First-principles data

Ca5Sn3F [I4/mcm] / r2SCAN meta-GGA / computed band gap 0.00 eV
Mg2VPt9 [P4/mmm] / r2SCAN meta-GGA / computed band gap 0.00 eV
Hf7ZrO16 [P1] / HSE06 hybrid DFT / computed band gap 5.91 eV
Sc3PTe2 [C2/m] / HSE06 hybrid DFT / computed band gap 0.00 eV
In5 O12 Y3 [No. 230] / HSE06 hybrid DFT / computed band gap 3.46 eV
C32H34N4O10 [P-1] / HSE06 hybrid DFT / computed band gap 1.78 eV
TaCoSi [P21/m] / HSE06 hybrid DFT / computed band gap 0.00 eV
Cu2 Se7 U3 [No. 173] / HSE06 hybrid DFT / computed band gap 0.92 eV
Cu3 O2 Rb1 [No. 164] / HSE06 hybrid DFT / computed band gap 2.75 eV
Ba2 Fe1 Gd1 O6 [No. 225] / HSE06 hybrid DFT / computed band gap 1.87 eV
C$_2$H$_3$KN$_{10}$O$_3$ [No. 14] / HSE06 hybrid DFT / computed band gap 4.31 eV
C12H28BrN [I-4] / HSE06 hybrid DFT / computed band gap 5.53 eV
Mg1 O6 Ru2 [No. 136] / GW (G₀W₀@HSE06) / computed band gap 1.23 eV
Ba2 Ga1 Nb1 O6 [No. 225] / HSE06 hybrid DFT / computed band gap 4.81 eV
Cl6 Ru1 V1 [No. 157] / HSE06 hybrid DFT / computed band gap 1.59 eV
Co1 Ga1 Y3 [No. 12] / r2SCAN meta-GGA / computed band gap 0.00 eV